DFT results

| Compound | Symmetry | System | Method | Result |
|---|---|---|---|---|
| Mg3Rh4Ga | P4/mmm, no. 123 | - | MACE-MPA-0 (machine-learned potential) | elastic constant C44 75.98 GPa; Poisson's ratio (Hill average) 0.270; longitudinal speed of sound in a polycrystal 5.227 km/s; transverse speed of sound in a polycrystal 2.934 km/s; elastic Debye temperature 394.8 K |
| methane (CH4) | I-43m, no. 217 | - | HSE06+BSE | binding energy of the lowest direct exciton 1.990 eV; energy of the lowest bright exciton 7.462 eV; onset of strong absorption (10 per μm) 7.213 eV; reflectance at 589 nm 4.190 %; refractive index at 589 nm 1.515; refractive index at 193 nm 1.942 |
| PbSn2HgSe4 | P2/m, no. 10 | - | DFT-r2SCAN | volume 26.9 Å³/atom |
| AuCuO2 | R-3m, no. 166 | same cell size and shape as YCuO2 | DFT-PBEsol | mean distance to the nearest neighbour 1.933 Å; mean distance from the Au site to its 6 nearest neighbours 2.257 Å |
| ZrFePd2 | I4/mmm, no. 139 | - | DFT-r2SCAN | volume 15.8 Å³/atom |
| LiFeHfTiO6 | R3 | - | DFT-r2SCAN | largest spin moment on one atom 4.003 μB |
| TaMoN2 | P-6m2, no. 187 | - | r²SCAN+D3(BJ) | formation energy -0.88 eV/atom |
| MgScAu4Zn2 | R-3m, no. 166 | R-3m-ordered, unlike-pair fraction 50% | MACE-MPA-0 (machine-learned potential) | volume 17.5 Å³/atom |